Calculated properties

crystal, system, method, remark, mixing energy relative to isostructural InGaSe2 and InGaTe2 sheets [meV/atom]
In2Ga2TeSe3, sheet, HSE, doubtful: it includes the strain energy of another functional's geometry, -2.618